Calculated properties

We ran DFT (r2SCAN) on TaW2Au in P4/nmm and found that its atomic volume is 16.6 Å3/atom.
We ran r²SCAN+rVV10 on the (112) surface plane of RhCuZn₂Sb₂ in I4̄2d, no. 122 and found that its surface formation energy is 1.09 J/m^2.
When Sc₃Hf₂N₄ in C2/m, no. 12 is calculated with DFT (r2SCAN), the atomic volume is 12.8 Å3/atom.
We ran r²SCAN+U on Y₇Cu₁₆TcO₃₂ in C2, no. 5 (remark: the magnetic order is undecided) and found that its maximum local moment m_max is 0.64 μB, its magnetic polarization J is 0.00 T and its energy gain of the FM state over the most stable alternative spin configuration is -14 meV per magnetic atom.